First-principles data

When AgAu2CuIn in P3m1, #156 is calculated with r2SCAN, the V/N is 18.7 Å^3/atom.
We ran LAK on L12 Cu3Pt and found that its V/N is 13.2 Å^3/atom.